First-principles data

Formula	Space group	Method	Bulk modulus B [GPa]
HfTiSi4C6	Cm	PET-MAD-S 1.6 (machine-learned potential)	194
Pb7SnTe8	P4/mmm	GGA-PBEsol	45
HfSi2GeO8	Cmm2	GGA-PBEsol	248
MgInNO	Pmc21	GGA-PBEsol	119